MgZn<sub>4</sub>CuO<sub>6</sub> in #156, on the lattice of MgZn4CdO6 | RPBE | magnetic moment: 0.05 μ_B/atom
HfSn<sub>3</sub>S<sub>8</sub> in #10, +0.5% biaxial strain in the (001) plane | PET-OMAD-S+D3(BJ) (machine-learned potential) | cell volume per atom: 21.1 Å3/atom